r2SCAN+rVV10 run on VSb2Se7 (P-1) finished: maximum magnetic moment on an individual atom = 1.31 μB, μ_0M_s = 0.00 T, energy by which FM order is favored over the best competing order = -59 meV per magnetic atom
r2SCAN run on tetragonal FeTaO4 (#88) finished: incompressibility = 231 GPa